compound & space group & case & functional & remark & result \\
\hline
anatase TiO2 & I41/amd & Y on Ti's site, charge 0, spin 1/2, about C2v symmetry, nucleus: O with 2 Ti at 2.14 Å and 1 Y at 2.33 Å, with the most spin & r2SCAN on HSE06 geometries & a lower, rearranged state exists; in a test radical the isotropic part was over 25% off the all-electron value & ¹⁷O A$_{iso}$ -98.1 MHz; A$_{dip}$(¹⁷O) (A∥ = A$_{iso}$ + 2A_dip) -124 MHz \\
hafnon (HfSiO$_{4}$) & - & iron dopant on a hafnium site, charge +1, spin 7/2, about C1 symmetry, nucleus: O with 1 Si at 1.69 Å and 1 Fe at 2.12 Å, 2.12 Å from the atom with the most spin & PBEsol on HSE06 geometries & not a gapped ground state in this method & ¹⁷O A$_{iso}$ -16.9 MHz; A$_{dip}$(¹⁷O) (A∥ = A$_{iso}$ + 2A_dip) -8.36 MHz; ¹⁷O quadrupole coupling constant -5.68 MHz; local spin population from Voronoi analysis 0.652 electrons \\
monoclinic HfO2 & P21/c & Ba on Hf's site next to a vacancy of O, charge -1, spin 1/2, on the O site with 3 Hf at a mean 2.08 Å, about C1 symmetry, nucleus: O with 4 Hf at 2.14 to 2.29 Å, 2.14 Å from the atom with the most spin & HSE06 & - & ¹⁷O A$_{iso}$ -24.9 MHz; A$_{dip}$(¹⁷O) (A∥ = A$_{iso}$ + 2A_dip) -2.23 MHz; ¹⁷O quadrupole coupling constant -0.90 MHz; asymmetry parameter η 0.48; local spin population from Voronoi analysis 0.018 electrons; spin-up minus spin-down s occupation in the atom's PAW sphere 0.003 electrons \\
β-Ga2O3 & C2/m & Re on Ga's site, charge +3, spin 1/2, on the Ga site with 6 O at a mean 2.00 Å, about Cs symmetry, nucleus: O with 1 Re at 1.89 Å and 2 Ga at 1.96 Å, 1.89 Å from the atom with the most spin & PBEsol on HSE06 geometries & - & ¹⁷O A$_{iso}$ 1.35 MHz; A$_{dip}$(¹⁷O) (A∥ = A$_{iso}$ + 2A_dip) 1.80 MHz; ¹⁷O quadrupole coupling constant 3.18 MHz; local spin population from Voronoi analysis -0.009 electrons \\
wurtzite ZnO & P63mc & Ag on Zn's site next to Na on Zn's site, charge -1, spin 1/2, about Cs symmetry, nucleus: O with 2 Zn at 1.92 Å, 1 Ag at 2.02 Å and 1 Na at 2.25 Å, 2.02 Å from the atom with the most spin & r2SCAN on HSE06 geometries & sensitive to the k-mesh; in a test radical the isotropic part was over 25% off the all-electron value & ¹⁷O A$_{iso}$ -42.5 MHz; A$_{dip}$(¹⁷O) (A∥ = A$_{iso}$ + 2A_dip) -39.9 MHz \\
rutile SnO2 & P42/mnm & Tc on Sn's site, charge +1, spin 1, about C2h symmetry, nucleus: O with 1 Tc at 1.95 Å and 2 Sn at 2.14 Å, 1.95 Å from the atom with the most spin, mean of 2 alike & DD-PBE0 on HSE06 geometries & - & ¹⁷O A$_{iso}$ 2.72 MHz; A$_{dip}$(¹⁷O) (A∥ = A$_{iso}$ + 2A_dip) -3.42 MHz; ¹⁷O quadrupole coupling constant 3.54 MHz; local spin population from Voronoi analysis 0.006 electrons \\
cubic Y2O3 & Ia-3 & Bi on Y's site, charge -3, spin 1/2, on the Y site with 6 O at a mean 2.28 Å, about C1 symmetry, nucleus: O with 3 Y at 2.14 to 2.26 Å, 3.26 Å from the atom with the most spin & DD-PBE0 on HSE06 geometries & this charge is never the stable one & ¹⁷O A$_{iso}$ -9.41 MHz; A$_{dip}$(¹⁷O) (A∥ = A$_{iso}$ + 2A_dip) -1.94 MHz; ¹⁷O quadrupole coupling constant -1.15 MHz; local spin population from Voronoi analysis 0.019 electrons \\
monoclinic ZrO$_{2}$ & P2$_{1}$/c, no. 14 & complex of a nitrogen dopant on an oxygen site and a calcium dopant on a zirconium site, charge +2, spin 1/2, on the O site with 3 Zr at a mean 2.09 Å, about C1 symmetry, nucleus: O with 1 N at 1.37 Å and 3 Zr at 2.27 to 2.39 Å, 1.37 Å from the atom with the most spin & DD-PBE0 on HSE06 geometries & - & ¹⁷O A$_{iso}$ -12.1 MHz; A$_{dip}$(¹⁷O) (A∥ = A$_{iso}$ + 2A_dip) -21.3 MHz; ¹⁷O quadrupole coupling constant -12.1 MHz; local spin population from Voronoi analysis 0.111 electrons \\
MgO & Fm-3m & Na on Mg's site next to a vacancy of Mg, charge +1, spin 2, about C2v symmetry, nucleus: O with 5 Mg at 2.12 to 2.23 Å, 2.91 Å from the atom with the most spin, mean of 2 alike & DD-PBE0 on HSE06 geometries & - & ¹⁷O A$_{iso}$ -12.7 MHz; A$_{dip}$(¹⁷O) (A∥ = A$_{iso}$ + 2A_dip) -30.3 MHz; ¹⁷O quadrupole coupling constant -15.5 MHz; local spin population from Voronoi analysis 0.825 electrons \\
hexagonal La2O3 & P-3m1 & Co on La's site, charge 0, spin 2, about Cs symmetry, nucleus: O with 1 Co at 1.95 Å and 3 La at 2.48 to 2.53 Å, 1.95 Å from the atom with the most spin & HSE06 & - & ¹⁷O A$_{iso}$ -11.2 MHz; A$_{dip}$(¹⁷O) (A∥ = A$_{iso}$ + 2A_dip) 3.13 MHz; ¹⁷O quadrupole coupling constant -2.73 MHz; asymmetry parameter η 0.37; local spin population from Voronoi analysis 0.143 electrons; spin-up minus spin-down s occupation in the atom's PAW sphere 0.006 electrons \\
argutite (GeO$_{2}$) & - & iron dopant on a germanium site, charge 0, spin 1, about D2h symmetry, nucleus: O with 3 Ge at 1.87 to 1.91 Å, 3.45 Å from the atom with the most spin, mean of 4 alike & r2SCAN on HSE06 geometries & in a test radical the isotropic part was over 25% off the all-electron value & ¹⁷O A$_{iso}$ -1.15 MHz; A$_{dip}$(¹⁷O) (A∥ = A$_{iso}$ + 2A_dip) -0.40 MHz \\
corundum (Al$_{2}$O$_{3}$) & - & complex of an yttrium dopant on an aluminum site and a magnesium dopant on an aluminum site, charge +2, spin 3/2, about C1 symmetry, nucleus: O with 3 Al at 1.90 to 1.95 Å, 1 O at 2.18 Å and 1 Mg at 2.41 Å, 2.79 Å from the atom with the most spin & DD-PBE0 on HSE06 geometries & - & ¹⁷O A$_{iso}$ -21.2 MHz; A$_{dip}$(¹⁷O) (A∥ = A$_{iso}$ + 2A_dip) -35.1 MHz; ¹⁷O quadrupole coupling constant -10.6 MHz; local spin population from Voronoi analysis 0.656 electrons \\
alpha-quartz SiO$_{2}$ & - & complex of a zirconium dopant on a silicon site and a sulfur dopant on an oxygen site, charge +1, spin 1/2, about C1 symmetry, nucleus: O with 1 Si at 1.61 Å and 1 Zr at 1.90 Å, 2.91 Å from the atom with the most spin & HSE06 & - & ¹⁷O A$_{iso}$ -3.97 MHz; A$_{dip}$(¹⁷O) (A∥ = A$_{iso}$ + 2A_dip) -2.82 MHz; ¹⁷O quadrupole coupling constant -2.82 MHz; asymmetry parameter η 0.29; local spin population from Voronoi analysis 0.017 electrons; spin-up minus spin-down s occupation in the atom's PAW sphere 0.001 electrons \\
Ga1 In1 O4 Zn1 & P2/m, no. 10 & tungsten dopant on a gallium site, Ga and Zn ordered in rows, charge +1, spin 1, about Cs symmetry, nucleus: O with 1 W at 2.03 Å and 3 In at 2.21 to 2.26 Å, 2.03 Å from the atom with the most spin & DD-PBE0 on HSE06 geometries & - & ¹⁷O A$_{iso}$ 0.41 MHz; A$_{dip}$(¹⁷O) (A∥ = A$_{iso}$ + 2A_dip) 3.09 MHz; ¹⁷O quadrupole coupling constant -0.91 MHz; local spin population from Voronoi analysis 0.100 electrons \\
zircon (ZrSiO$_{4}$) & - & complex of a missing oxygen atom and a missing oxygen atom, charge -1, spin 1/2, about C2 symmetry, nucleus: O with 1 Si at 1.62 Å and 2 Zr at 2.12 to 2.32 Å, 2.32 Å from the atom with the most spin, mean of 2 alike & HSE06 & this charge is never the stable one & ¹⁷O A$_{iso}$ -1.62 MHz; A$_{dip}$(¹⁷O) (A∥ = A$_{iso}$ + 2A_dip) -1.39 MHz; ¹⁷O quadrupole coupling constant -2.89 MHz; asymmetry parameter η 0.70; local spin population from Voronoi analysis 0.017 electrons; spin-up minus spin-down p occupation in the atom's PAW sphere 0.003 electrons \\
bixbyite In2O3 & Ia-3 & N on O's site next to Ti on In's site, charge +1, spin 1/2, on the In site with 6 O at a mean 2.19 Å, about C1 symmetry, nucleus: O with 4 In at 2.14 to 2.23 Å, 2.87 Å from the atom with the most spin & PBEsol on HSE06 geometries & this charge is never the stable one & ¹⁷O A$_{iso}$ -4.59 MHz; A$_{dip}$(¹⁷O) (A∥ = A$_{iso}$ + 2A_dip) -7.07 MHz; ¹⁷O quadrupole coupling constant 1.00 MHz; local spin population from Voronoi analysis 0.042 electrons \\